Simulation summary

Q: What does GW (G₀W₀@PBEsol) give for GaAl2PAs2 [Imm2, No. 44] (-2% biaxial strain in the (100) plane)?
A: The computed energy band gap is 1.73 eV.

Task: estimate the optPBE-vdW result for AuAgSi4P4 [P2/c].
Answer: computed energy band gap 0.00 eV